Within r2SCAN with HSE06 band edges, Sr on Sc's site in ScAl7N8 (space group Cm) (an ordered alloy, with the pure elements as reservoirs) (remark: not converged with the cell's size; not checked against measurements) is found to have a formation energy for E_F in the middle of the band gap of 5.30 eV and a lowest-formation-energy charge state at midgap of -1 e.
Within harmonic transition-state theory on RPBE//rev-vdW-DF2, the reaction NiCp2* → Ni(cyclo[CCHCHCHCH])(Cp)* + H* on Ni/Si-terminated NiSi(111) precovered with 5.2 CH3 per nm² (1.54 nm² cell) (remark: the barrier may be too high, as the path starts above the reactants' lowest state; the layer rearranges into a higher form than its reference, and a lower one may exist; may be too fast, as any rise to the separated fragments isn't counted) is found to have a log10 γ (reaction probability per gas-phase collision with the surface, no blocking by the layer, 300 °C) of -29.4.
Within HSE06 hybrid DFT, a ruthenium substitutional on aluminum in α-aluminum oxide (charge -2, spin 1/2, about C1 symmetry, nucleus: O with 3 Al at 1.79 to 1.95 Å and 1 Ru at 2.14 Å, 2.14 Å from the atom with the most spin, mean of 2 alike) (remark: this charge is never the stable one) is found to have an oxygen-17 hyperfine interaction tensor eigenvalue closest to zero of -6.36 MHz, a principal component of A(¹⁷O) with the second-largest magnitude of -6.53 MHz, a ¹⁷O A-tensor eigenvalue of largest magnitude of -11.1 MHz and a core contribution to the ¹⁷O Fermi contact term of 0.31 MHz.
cubic cobalt disilicide (space group Fm-3m) (fluorite-type structure, in shear on (111) along [1-10], other stresses relaxed) was studied in RPBE (remark: past the first instability in r2SCAN), where its shear force per unit deformed area at 14% shear strain equals 6.09 GPa, its shear force per unit deformed area at 17.5% shear strain equals 7.46 GPa, its shear force per unit deformed area at 21% shear strain equals 9.30 GPa, its shear force per unit deformed area at 24.5% shear strain equals 11.4 GPa, its shear force per unit deformed area at 28% shear strain equals 13.6 GPa and its shear force per unit deformed area at 31.5% shear strain equals 15.7 GPa.
Within r2SCAN meta-GGA, Al,Sc-codoped m-HfO2 (P21/c), 3.12% Al and 3.12% Sc per cation site, compensating V_O on 1.56% of O sites (stress-free, one quasi-random Hf30AlScO63 cell) (remark: not checked against measurements) is found to have a theoretical E_gap (counting any defect levels) of 4.4 eV.
An O atom (bonded to 3 Zn; to 4 Zn without the defect; 2.51 Å from the defect) at interstitial H (charge +1; as a hydroxyl; nearest metals Zn at 2.4 Å, Zn at 2.4 Å, Zn at 2.6 Å, Zn at 2.6 Å and In at 2.7 Å) in amorphous In-Zn oxide (In:Zn = 1:5) was studied in r2SCAN meta-GGA (remark: such values missed their lab check; a learned potential made the glass), where its ¹⁷O QCC (C_Q) equals 3.30 MHz and its quadrupolar asymmetry equals 0.18.
Within r2SCAN+rVV10, the reaction Hf(HCOO)2* + 2 F* → HfF2(HCOO)2(g) at the added Hf atom (originally bonded to 6 F) on HfF4(100) with a single HfF4 unit added (1.52 nm² cell) (remark: not checked against measurements) is found to have an energy required for desorption of the etch product of 3.55 eV.
A Ga atom (bonded to 4 O; 2.13 Å from the defect) at an O vacancy holding one H (charge +1; as H on metal; the missing O was bonded to 2 Ga and 1 Zn; nearest metals Ga at 1.6 Å, Zn at 1.9 Å, Ga at 2.1 Å, Zn at 3.4 Å and Zn at 3.7 Å) in amorphous Ga-Zn-O with Ga:Zn = 2:1 was studied in r2SCAN meta-GGA (remark: not checked against measurements; a learned potential made the glass; without the cell's charged background, about 0.2 eV higher per unit of positive charge; with the core hole its sign may differ), where its Ga 1s XPS binding energy shift (initial-state approximation) referenced to the mean of all Ga sites in the defect-free film equals -0.22 eV and its initial-state Ga 1s core-level binding energy shift relative to the same atom in the defect-free structure equals 0.08 eV.
The reaction Pd* + 2 Cl* + 2 CH3CN(g) → Pd vacancy + PdCl2(CH3CN)2(g) at a top Pd atom (originally bonded to 4 Cl) on α-PdCl2, (110) surface (1.55 nm² cell) was studied in r2SCAN+rVV10 (remark: not checked against measurements), where its overall reaction energy, normalized per atom removed equals 2.39 eV.
A Zn atom (neighbours O at 1.91, 1.96, 2.02 and 2.11 Å; nearest metal Zn at 2.77 Å; 2.35 Å from the defect) at interstitial H (charge +1; as a hydroxyl; nearest metals Zn at 2.2 Å, Zn at 2.4 Å, Zn at 2.4 Å, Zn at 2.5 Å and Zn at 3.2 Å) in In-Ga-Zn oxide (amorphous, 2:1:3 metal atomic ratio) was studied in HSE06 ΔSCF on r2SCAN geometries (remark: not checked against measurements; a learned potential made the glass; includes a lasting rearrangement of the glass; without the cell's charged background, about 0.2 eV higher per unit of positive charge), where its XPS chemical shift ΔE_b of the Zn 2p level relative to its mean in the defect-free film equals 0.39 eV.
Within r2SCAN+rVV10, O3 adsorbate on fluorinated anatase TiO2(001), σ(terminal F) = 4.7 nm⁻² (coverage 0.78 per nm², intact) (remark: the real surface's reconstruction is left out) is found to have a shortest bond length between an O atom of the adsorbate and an Ti atom of the surface of 2.54 Å and a largest change in O-O bond length on adsorption of 0.005 Å.
Within DFT (PBEsol), diffusion of the N vacancy along the Σ3 (111)[1-10] symmetric tilt grain boundary in rock-salt TiN (remark: not checked against measurements) is found to have a defect segregation energy, E_seg, from the TiN bulk to the boundary (negative for attraction) of -0.05 eV.
Within DD-PBE0 on HSE06 geometries, a defect pair of a strontium substitutional on hafnium and a strontium substitutional on hafnium in HZO (space group Pc) (polar orthorhombic phase, Hf and Zr in alternate (001) planes, charge -1, spin 1/2, about C1 symmetry, nucleus: Hf with 7 O at 2.04 to 2.28 Å, 3.11 Å from the atom with the most spin) (remark: this charge is never the stable one; the isotropic part lacks core polarization) is found to have an A_iso(¹⁷⁷Hf) of -5.12 MHz and a ¹⁷⁷Hf anisotropic hyperfine parameter b (A∥ = a + 2b) of -0.25 MHz.
Within HSE06 hybrid DFT, an O vacancy with added N near the interface of amorphous SiO2 on β-Ga2O3(-201) (1.0 Å into the β-Ga2O3 from interface 1) (remark: one site in one model) is found to have a net spin magnetic moment in charge state +2 of 1 μ_B, a distance from the N atom to its nearest bonded neighbor, O, in the +2 charge state of 1.319 Å, an IAO charge of the N atom, charge state +2 of -0.29 e and a largest Hirshfeld atomic magnetic moment, on N, in charge state +2 of 0.53 μ_B.
Within r2SCAN on HSE06 geometries, a defect pair of a gallium substitutional on aluminum and a zinc substitutional on aluminum in wurtzite aluminum nitride (space group P6_3mc) (charge 0, spin 1/2, about Cs symmetry, nucleus: Zn with 4 N at 1.96 to 2.21 Å, part of the defect, 2.21 Å from the atom with the most spin) is found to have an eQV_zz/h (⁶⁷Zn) of 52.4 MHz and a Voronoi spin population of the atom of 0.056 electrons.
The etch step F2(g) → 2 F (near the surface, with no covalent bond to it), with none of the surface's bonds parted, where those two aren't free atoms, but lie 2.0 Å apart as the molecule's anion (the first reaction of F2 near the Si-N back bond of (*N)2SiF2; once the site has reacted with 1 HF; the site also has a dative bond to *NH2) on β-Si3N4(0001) surface with 6.0 NH2 and 6.0 NH groups per nm² (1.50 nm² cell) was studied in r2SCAN+rVV10 (remark: not checked against measurements; its electronic state is in doubt; the gas has taken charge in one state, which semilocal DFT tends to put too low), where its product energy with respect to the separated reactants equals -1.51 eV.